First-principles data

Compound; Symmetry; System; Theory; Remark; Mean density of states in a window of roughly ±0.4 eV centred on E_F [states/eV per atom]
C3Ti2W2; R3m, rhombohedral; neutral C monovacancy (V_C) (next to 6 Ti), supercell size: 28 atoms; PBEsol; doubtful: the average over energy may be far from the value at the Fermi level itself, and can even change the other way; 0.500